Calculated properties

At the LDA level, a sheet of In3GaTe4 (space group Pm) (1 layer) shows a calculated direct band gap of 1.421 eV.

According to HSE06@PBE, the (010) AgGaSeTe surface (space group Cc) (12.9 Å film) has a calculated direct band gap of 1.874 eV.

According to GGA-PBEsol, the (11-20) 2H-CuAlO2 surface (space group P6_3/mmc) (4.3 Å film) has a calculated direct band gap of 1.354 eV.

According to WC, the (0001) AuCu3O2 surface (space group R-3m) (8.7 Å film) has a calculated direct band gap of 0.295 eV.